DFT results

Crystal; Space group; System; Method; Calculated band gap Eg [eV]; experiment
CaHgSn; -; (10-10) film, about 8 Å thick, with Ag for the outermost Hg; HSE06; 0.00; -
Ni8Ga2Sb; C2/m; (001) surface, 16.4 Å film; HSE06; 0.00; -
Al4PAs3; P3m1; (11-20) surface, 4.0 Å film; HISS; 3.08; -
CoTiGe2; P4/nmm; (100)-oriented surface, slab thickness = 5.5 Å; r2SCAN; 0.00; -
Ag3Rb2CsAsP; R3m; -; rSCAN; 1.60; -
Ba4HfSnRu2O12; R-3m; -; PBEsol; 0.00; -
CaMg2Cu4; I4/mmm; (100) surface, 16.4 Å film; HSE06; 0.00; -
germanium(II) telluride (GeTe); P3m1; two-dimensional structure, 1-layer slab; HSE03+SOC; 1.88; bulk GeTe (R3m): optical gap 0.8 eV (crystalline, approximate absorption edge, probably Burstein-shifted above the true gap)